Computed values

Within r2SCAN meta-GGA, SnSi6C2Ge5 (space group R3m) (at 4.5 GPa) is found to have a density of states within about 0.4 eV of the Fermi level of 0.062 states/eV per atom.
ZrRuSi (space group Pnma, orthorhombic) (lattice fixed to that of TiRuSi) was studied in GGA-PBEsol, where its density of states within about 0.4 eV of the Fermi level equals 0.519 states/eV per atom.
Within DFT-LDA, Sc₆AlGaO (space group P4₂/mmc, tetragonal) is found to have a density of states within about 0.4 eV of the Fermi level of 0.986 states/eV per atom.
Fe₁₃Ga₃ (space group Amm2, orthorhombic) was studied in WC, where its density of states within about 0.4 eV of the Fermi level equals 0.858 states/eV per atom, its spin polarisation near the Fermi level equals -21.77 % and its largest spin moment on one atom equals 2.439 μB.
Within BEEF-vdW, Sc₃Hf₂ZrRu₃Ir₃ (space group Imm2, orthorhombic) ((010) in-plane biaxial strain of -2.25%, no out-of-plane cell relaxation) is found to have a density of states within about 0.4 eV of the Fermi level of 0.322 states/eV per atom.
TiNb₃S₈ (space group P3̄m1, trigonal) (-2% (0001) biaxial strain) was studied in SOGGA11, where its density of states within about 0.4 eV of the Fermi level equals 0.457 states/eV per atom.
MoWSi₄ (space group P4/nmm, tetragonal) ((001) in-plane biaxial strain of +2%, no out-of-plane cell relaxation) was studied in HSE06 hybrid DFT, where its density of states within about 0.4 eV of the Fermi level equals 0.055 states/eV per atom.
La₆As₂SbBi₃ (space group C2/m, monoclinic) (-2% (010) biaxial strain) was studied in optB88-vdW, where its density of states within about 0.4 eV of the Fermi level equals 0.213 states/eV per atom.
Li₃MgCr₂Pd₁₈ (space group I4mm, tetragonal) was studied in r2SCAN meta-GGA (remark: not the ground state), where its density of states within about 0.4 eV of the Fermi level equals 0.947 states/eV per atom, its spin polarisation near the Fermi level equals 23.38 % and its largest spin moment on one atom equals 3.447 μB.
Within HSE06 hybrid DFT, Mg₄La₂AuAg (space group Amm2, orthorhombic) (Amm2 configuration, 67% heteroatomic pairs) is found to have a density of states within about 0.4 eV of the Fermi level of 0.487 states/eV per atom.
Within rSCAN, Ti₃TaAl₂N₂ (space group P3̄m1, trigonal) is found to have a density of states within about 0.4 eV of the Fermi level of 0.371 states/eV per atom.
Within HSE06 hybrid DFT, Fe₁₄AlSn (space group Cmmm, orthorhombic) (+2% (010) biaxial strain) is found to have a density of states within about 0.4 eV of the Fermi level of 0.354 states/eV per atom, a spin polarisation near the Fermi level of -46.26 % and a largest spin moment on one atom of 2.996 μB.
Within HSEsol, Ga₂AlN₂P (space group P6₃mc, hexagonal) is found to have a density of states within about 0.4 eV of the Fermi level of 0.035 states/eV per atom.
NdRh₆Ge₄ (space group P6̄m2, hexagonal) (16 GPa) was studied in LDA (VWN), where its density of states within about 0.4 eV of the Fermi level equals 1.891 states/eV per atom.
ZrCoSi (space group Pnma) (-1.5% biaxial strain in the (100) plane) was studied in HSE06 hybrid DFT, where its density of states within about 0.4 eV of the Fermi level equals 0.452 states/eV per atom, its energy relative to the unstrained cell equals 7.797 meV/atom and its mean in-plane stress, positive in tension equals -5.889 GPa.
Within GGA-PBEsol, InSnBi (space group Pnma) (+1.5% biaxial strain in the (010) plane, other dimensions held) is found to have a density of states within about 0.4 eV of the Fermi level of 0.502 states/eV per atom.
Within HISS, Nb2FeNi9 (space group P4/mmm) is found to have a density of states within about 0.4 eV of the Fermi level of 0.452 states/eV per atom, a spin polarisation near the Fermi level of 4.77 % and a largest spin moment on one atom of 3.617 μB.
W₂VSnSe₈ (space group P3m1, trigonal) was studied in r2SCAN+rVV10, where its density of states within about 0.4 eV of the Fermi level equals 0.407 states/eV per atom, its spin polarisation near the Fermi level equals 36.07 % and its largest spin moment on one atom equals 1.449 μB.
Within DFT-LDA, Hf₂ZrCr₃N₆ (space group P6̄2m, hexagonal) (remark: doubtful: the average over energy may be far from the value at the Fermi level itself, and can even change the other way) is found to have a density of states within about 0.4 eV of the Fermi level of 0.600 states/eV per atom.
Hf₄GaSe₈ (space group F4̄3m, cubic) (lattice fixed to that of Hf₄GaS₈) was studied in r2SCAN meta-GGA, where its density of states within about 0.4 eV of the Fermi level equals 0.342 states/eV per atom.
In₂Al₄N₃As₃ (space group P3m1, trigonal) was studied in HSE06 hybrid DFT, where its density of states within about 0.4 eV of the Fermi level equals 0.046 states/eV per atom.
Y₃TiCo₈ (space group R3m, rhombohedral) (5 GPa) was studied in OFR2 (remark: doubtful: the average over energy may be far from the value at the Fermi level itself, and can even change the other way), where its density of states within about 0.4 eV of the Fermi level equals 1.030 states/eV per atom.
Hf4Fe4Au2Rh2AlIn3 (space group Fmm2) was studied in GGA-PBEsol (remark: doubtful), where its density of states within about 0.4 eV of the Fermi level equals 0.682 states/eV per atom, its spin polarisation near the Fermi level equals -19.86 % and its largest spin moment on one atom equals 1.747 μB.
Within HSE06 hybrid DFT, W₂Ru₄IrPt (space group P1, triclinic) is found to have a density of states within about 0.4 eV of the Fermi level of 0.318 states/eV per atom.